First-principles data

## AuCd3 (P63cm), r2SCAN structure
r2SCAN+SOC + Boltzmann transport with a constant mean free path results
remark: not checked against measurements
transverse orbital magnetoresistance Δρ/ρ at Bλ = 100 T nm (averaged over three axes): 8.9 %
transverse orbital magnetoresistance Δρ/ρ at Bλ = 1000 T nm (averaged over three axes): 110 %
relative resistivity change from orbital motion in a longitudinal magnetic field, averaged over three axes at Bℓ = 100 T nm: 4.6 %
relative resistivity change from orbital motion in a longitudinal magnetic field, averaged over three axes at Bℓ = 1000 T nm: 39 %

## SrTiO3(001) (tetragonal phase, SrO termination, no adsorbates), etch step *OH + *OH → *O + H2O(g) (H2O forming from OH and a neighbouring OH; once the site has reacted with 2 HCl), 1.21 nm² surface cell
r2SCAN+rVV10 results
remark: the saddle covers only a later part of the step
interatomic O-H distance in the activated complex (bond made by the reaction): 1.16 Å
interatomic O-H distance in the activated complex (bond cleaved by the reaction): 1.24 Å
interatomic O-Ti distance in the activated complex (bond cleaved by the reaction): 5.67 Å
O–Sr distance at the saddle point, shorter of two bonds broken by the reaction: 2.67 Å
O–Sr distance at the saddle point, longer of two bonds broken by the reaction: 4.29 Å
lower bound on the imaginary frequency of the transition state: 234 cm⁻¹

## gaseous Co(CO)3, name: tricarbonylcobalt
binary-encounter-Bethe (BEB) theory on Hartree-Fock orbitals with an ωB97M-V threshold results
remark: not checked against measurements; Hartree-Fock's electronic state may differ from DFT's
total electron impact ionisation cross-section at 8 eV: 0.0508 Å²
total electron impact ionisation cross-section at 10 eV: 0.394 Å²
total electron impact ionisation cross-section at 12 eV: 0.710 Å²
total electron impact ionisation cross-section at 15 eV: 1.14 Å²
total electron impact ionisation cross-section at 20 eV: 2.36 Å²
total electron impact ionisation cross-section at 30 eV: 5.42 Å²

## a Si vacancy near the interface of Si3N4 on Si(001), 9.3 Å into the Si from interface 2, at a site bonded to 4 Si, Fermi level at the VBM of Si, against Si
HISS results
remark: one site in one model; a nearby site is lower; a lower state of another sort isn't counted; not checked against measurements
formation energy, charge state +2: 4.15 eV
formation energy, charge state +1: 4.26 eV
formation energy, charge state 0: 4.77 eV

## freestanding HfO2 membrane with (100) faces and 6 cation layers, derived from the antipolar orthorhombic Pbca polymorph, (a, b, c) = (10.0, 5.2, 5.0) Å for indexing, 2:1 F-for-O exchange on both faces, 1 O replaced per face per 26 Å² cell
r2SCAN+rVV10 results
remark: not checked against measurements
relative change in interlayer spacing from the bulk value for cation layers 1 and 2 (layer 1 at the surface, mean of the two faces): 0.6 %
relative change in interlayer spacing from the bulk value for cation layers 2 and 3 (layer 1 at the surface, mean of the two faces): 0.1 %
relative change in interlayer spacing from the bulk value for cation layers 3 and 4 (layer 1 at the surface, mean of the two faces): 0.0 %

## amorphous Ta2O5 with 4.7×10¹⁴ OH/cm², reaction aniline → NHPh* + H* (by N-H scission), lateral cell area 1.27 nm², under 10 Pa of gas
transition-state theory on optB88-vdW//r2SCAN+rVV10 results
remark: r2SCAN+rVV10 missed its lab check on sticking probabilities; one patch of a glass that a learned potential made; the slab has a lower form; with estimated vibrations
decadic logarithm of the rate coefficient in s⁻¹ for reaction out of the adsorbed state at 250 °C: 0.1

## the reaction SiH4* + Cl* → SiH3* + HCl* on Rh(111) precovered with 6.0 Cl per nm², 1.01 nm² cell
optB88-vdW//rev-vdW-DF2 results
remark: the same calculation in rev-vdW-DF2 missed its lab check on clean surfaces' barriers; a pose with a barely broken bond is lower; an adsorbed state may be short-lived; it may split as it lands
E_a relative to separately adsorbed reactants: 0.67 eV

## MnP-type PtSi(010) with one adsorbed H atom per cell, 134 Å² surface cell
r2SCAN + Boltzmann transport results
remark: this method missed its lab check on pure metals
fraction of drift momentum lost in surface scattering, 1 - p (0 if specular): 0.552
one surface's contribution to (ρ − ρ_0)d in a thick film, averaged over all current directions: 16.06 μΩ cm nm
excess resistivity × film thickness per surface, thick-film limit, for current flow along [100]: 17.15 μΩ cm nm
excess resistivity × film thickness per surface, thick-film limit, for current flow along [001]: 14.94 μΩ cm nm
σ_d (diffuse scattering, per defect): 32.8 Å²
defect contribution to resistivity times film thickness, relative to the clean surface and normalized to 1 defect/nm²: 9.54 μΩ cm nm

## amorphous InGaZnO_x (In/Ga/Zn molar ratio 2/1/2), In atom (bonded to 6 O; to 5 O without the defect; 3.17 Å from the defect) at interstitial H (charge -1; as H on metal; nearest metals Ga at 1.7 Å, In at 1.9 Å, In at 3.0 Å, Ga at 3.0 Å and In at 3.2 Å)
r2SCAN results
remark: such values missed their lab check, which had only other elements; a learned potential made the glass; usually not the lowest form at this charge
¹¹⁵In NQCC (C_Q): -242 MHz
quadrupolar asymmetry parameter η_Q: 0.62

## gallium arsenide (GaAs), Mg_Ga center, defect charge -1, concentration 1e20 cm⁻³, carrier-phonon scattering not included
HSE06 (partly with r2SCAN force constants) + T-matrix and Boltzmann transport results
remark: the same calculation in r2SCAN missed its lab check on dopants that give free carriers
lattice thermal conductivity at 300 K with defect scattering from the mass difference only: 40.0 W/mK

## alpha-quartz SiO2 (#154), Bi_Si center, overall spin moment 0 μB when the defect charge is +1, 1 μB when it is 0
DD-r2SCAN results
remark: one vibration describes it poorly; such barriers missed their lab check, and real ones can be far lower
classical barrier to hole trapping by the defect in charge state 0, from configuration-coordinate curves: 0.94 eV
Marcus barrier for hole capture in charge state 0: 0.77 eV

## individual He atom on a defect-free, free-standing trigonal prismatic (1H) WSe2 monolayer
HSE06-D3(BJ) on r2SCAN+rVV10 geometries results
remark: r2SCAN+rVV10 missed its lab check on the few such cases measured
adsorption energy E_ads in the physisorbed state (negative when bound): -0.012 eV
energy at the in-pore minimum relative to the free gas: 4.72 eV

## rutile-phase TiO2 doped substitutionally with 1 Al in place of Ti and interstitially with 1 H per 8 formula units, fully strained single-domain (101) epilayer on SnO2, lowest-energy configuration sampled, SG P1, axes as in ideal rutile, at 0 K and constant strain
r2SCAN+rVV10 with PBEsol's Born charges and ε∞ results
remark: this method missed its lab check; for one orientation of the dopants; the cell is polar, so this may be a frozen ferroelectric's response; r2SCAN+rVV10 missed a lab check of how strain shifts anatase's soft mode; undoped rutile TiO2 comes out much too soft
out-of-plane polarization change ΔP_⊥ under a field of 1 MV/cm applied in the softer sense: 6.35 μC/cm2
electrostatic energy density stored at 1 MV/cm in the dielectrically softer direction along the film normal: 3.17 J/cm³

## tetragonal ZrO2 (P42/nmc) with cation sites 3.12% occupied by Ca and O sites 1.56% vacant for compensation and 3.12% vacant uncompensated, zero pressure, one Zr31CaO61 SQS
r2SCAN+rVV10 results
effective coordination number of Ca: 6.8
mean bond length around Ca: 2.331 Å
effective coordination number of Zr: 6.5
mean bond length around Zr: 2.153 Å
effective coordination number of O: 3.4
mean bond length around O: 2.157 Å

## β-Si3N4(0001) covered with NH2 (6.0 nm⁻²) and NH (6.0 nm⁻²), band of the rock of NH2 bonded to Si (4 modes per cell) at the reacting site before the step N-H* + SiMe3(NMe2) → N-SiMe2(NMe2)* + CH4, cell area 1.5 nm²
r2SCAN+rVV10 results
remark: not checked against measurements
surface-normal component of the infrared intensity per cell: 5.7 km/mol

## gaseous InF3(PMe3)
PBE0-D3(BJ) results
permanent electric dipole moment: 9.28 D
HOMO level: -8.53 eV
calculated HOMO–LUMO gap: 7.38 eV
vibrational zero-point energy: 313.5 kJ/mol
absolute entropy at 298 K (standard state): 491 J/(mol K)
strongest infrared absorption peak, harmonic wavenumber: 576 cm⁻¹

## electron-impact ionization of [AlF3]2(g) with fragmentation (ion: AlF3⁺, neutral: AlF3, outgoing electrons: 2)
r2SCAN-D4//ωB97X-D3(BJ) results
remark: not checked against measurements
E_th (thermochemical, 0 K): 15.93 eV

## amorphous-phase InGaZnO4, O atom (neighbours Ga at 1.84 Å (which has 4 O), Ga at 1.93 Å (4 O), Zn at 2.11 Å (5 O), In at 2.39 Å (4 O); 2.43 Å from the defect) at an O vacancy holding one H (charge +1; as H on metal; the missing O was bonded to 3 In and 1 Ga; nearest metals In at 1.9 Å, In at 2.1 Å, Ga at 2.4 Å, In at 2.4 Å and Ga at 3.3 Å)
LAK ΔSCF on r2SCAN geometries results
remark: not checked against measurements; a learned potential made the glass; includes a lasting rearrangement of the glass; without the cell's charged background, about 0.2 eV higher per unit of positive charge
XPS chemical shift ΔE_b of the O 1s level relative to its mean in the defect-free film: 0.53 eV

## Ir(PF3)* fragmentation yielding Ir* and PF3* on IrSi(011) with Si as the terminating layer (crystal axes b < a < c)
rev-vdW-DF2 results
remark: this method puts whole depositions too far uphill
ΔE_r (each adsorbed species calculated separately): 0.90 eV

## amorphous Al2O3 with 7.2×10¹⁴ OH/cm², reaction C2H5S* + H* → EtSH at a full inhibitor layer of ethanethiol (bound by EtSH + OH* → C2H5S* + H2O; 4.5 per nm²), 1.11 nm² supercell
transition-state theory on HSE06-D3(BJ)//r2SCAN+rVV10 results
remark: r2SCAN+rVV10 missed its lab check on layers' densities and losses; an unconfirmed saddle; one patch of a glass that a learned potential made; the slab has a lower form; with estimated vibrations
Arrhenius activation energy of the forward reaction at 250 °C: 0.95 eV
log10 of the first-order rate constant of the forward reaction in s⁻¹ at 250 °C: 4.3
log10 k_r (reverse reaction, k_r in s⁻¹) at 250 °C: 11.3

## amorphous InGaZnO_x (In/Ga/Zn molar ratio 5/1/6), O atom (bonded to 1 In and 3 Zn; 2.51 Å from the defect) at interstitial H (charge -1; as H on metal; nearest metals Zn at 1.7 Å, Zn at 1.7 Å, Zn at 1.8 Å, In at 2.9 Å and Zn at 3.3 Å)
HSE06 on r2SCAN geometries results
remark: such values missed their lab check; a learned potential made the glass; usually not the lowest form at this charge; includes a lasting rearrangement of the glass
C_Q(¹⁷O): 2.95 MHz

## gas-phase reaction MoOF4 + cyclo[NHSiH2NHSiH2] → MoO(cyclo[NSiH2NHSiH2])F3 + HF, second reactant: a molecular model of a silazane ring of two Si; surface modeled: silicon nitride
ωB97M-V//ωB97X-D3(BJ) (ωB97X-V for some structures) results
Eckart transmission coefficient for the highest-energy transition state at 100 °C: 1
Eckart transmission coefficient for the highest-energy transition state at 200 °C: 1
Eckart transmission coefficient for the highest-energy transition state at 300 °C: 1
Eckart transmission coefficient for the highest-energy transition state at 400 °C: 1

## bare Ru(0001), reaction [C5H6O2]H* + HfCpCl3 → [C5H6O2]Hf(C5H5)Cl2* + HCl (HfCpCl3 = trichloro(cyclopentadienyl)hafnium) at a full inhibitor layer of acetylacetone (enol) (bound by Hacac → C5H7O2* + ½ H2; 2.5 per nm²), 1.57 nm² cell, gas at 10 Pa
transition-state theory on rev-vdW-DF2//r2SCAN+rVV10 results
remark: not checked against measurements; from a constrained structure, not a true saddle; the products lie above the transition state; with estimated vibrations
log10 of the net turnover frequency in s⁻¹ at 150 °C, neglecting competing reactions: -3.7
log10 of the net turnover frequency in s⁻¹ at 250 °C, neglecting competing reactions: -2.9
log10 of the net turnover frequency in s⁻¹ at 350 °C, neglecting competing reactions: -2.3

## gas-phase release of a singly charged oxygen cation from HfOCl2⁺ to form HfCl2
ωB97M-V//ωB97X-D3(BJ) results
remark: not checked against measurements
dissociation energy (T = 0 K): 10.58 eV